Calculated properties

diffusion of the interstitial C along the (112)[1-10] symmetric tilt grain boundary in C11b WSi2 / r2SCAN meta-GGA (remark: not checked against measurements) / segregation energy from the same defect in bulk WSi2 (negative if bound) -2.29 eV